Simulation summary

monoclinic Sr2BeF6 (No. 15) (temperature: 300) was studied in Boltzmann equation in PET-MAD, on a structure that the potential relaxed and DFT didn't, where its off-diagonal share of the lattice thermal conductivity at 300 K in an MLIP-based BTE calculation equals 19 %, its fraction of the scattering of heat-carrying phonons arising from four-phonon (4ph) processes at 300 K in a Boltzmann transport calculation with a machine learning interatomic potential (MLIP) equals 10 % and its phonon MFP at 50% of cumulative κ_L at 300 K from the Boltzmann transport equation with an MLIP equals 8.5 nm.
β-diantimony trioxide was studied in r²SCAN, averaged at 300 K, where its average hole effective mass equals 1.26 m_0.
Within DFT-HSE06, monoclinic sodium orthotantalate (No. 13) is found to have a calculated min. direct gap of 6.36 eV.
orthorhombic BaSc2Te4 (No. 62) was studied in r²SCAN+rVV10, where its volume equals 32 Å3/atom.
rhombohedral Ca2Se (No. 166) was studied in DFT-PBE, where its volume equals 33 Å3/atom.
Within DFT-r2SCAN, hexagonal Li2Ni12P7 (No. 174) is found to have an energy width of the hyperbolic regime of 0.00 eV, a chroma √(a*² + b*²) of 8, a lightness L* of 78, a CIE a* of -3, a b* (yellowness/blueness) of 8 and a lowest principal plasma energy of 2.31 eV.
Within HSE06+D3, rhombohedral arsenic(III) iodide (No. 148) is found to have a calculated bandgap energy of 2.8 eV. As measured, it has a band gap of 2.31 eV (90 K, indirect, optical absorption).
Within r²SCAN, from the optical spectrum, hexagonal Sc2Ni3Si (No. 194) is found to have a plasma frequency ω_p of the free electrons of 3.17 eV.